Q: What does r2SCAN meta-GGA give for 119Sn Mössbauer spectroscopy of Sr4RhSn in C2/c?
A: The Sn IS vs. CaSnO3 or SnO2 is 1.96 mm/s, the nuclear quadrupole splitting of Sn is -1.20 mm/s, the electric field gradient Vzz at Sn is 14.4 ×10²¹ V/m² and the asymmetry parameter η of the Sn EFG tensor is 0.16.

Q: What does r2SCAN meta-GGA give for the 119Sn Mössbauer spectrum of Mn3Sn(PO4)6 in P1?
A: The Sn IS vs. CaSnO3 or SnO2 is -0.37 mm/s, the nuclear quadrupole splitting of Sn is -0.13 mm/s, the electric field gradient Vzz at Sn is 1.35 ×10²¹ V/m² and the asymmetry parameter η of the Sn EFG tensor is 0.95.